PBEsol predicts that Zn_Cu (next to 2 Co, 6 Cu and 4 Ni) in Cu2NiCo in P2/m (25% Zn doping) has a cell length a of 4.333 Å, a unit-cell parameter b of 2.463 Å, a cell length c of 4.375 Å, an average distance from the impurity site to the 12 nearest atoms of 2.494 Å and a ΔV_atom/V_atom of 1.373 %. r²SCAN predicts that Mg_In (site 2 of 2) in In3ZnSc12 in P4/mmm (sublattice concentration 1/6) has a cell length a of 4.505 Å, a cell length c of 17.97 Å, an average distance from the impurity site to the 12 nearest atoms of 3.215 Å and a ΔV_atom/V_atom of 0.538 %.